DFT results

Crystal; Space group; Functional; Interband imaginary permittivity ε″ at 3 eV; Interband imaginary permittivity ε″ at 5 eV
FeNi2CuN; P4/mmm; r2SCAN; 10; 10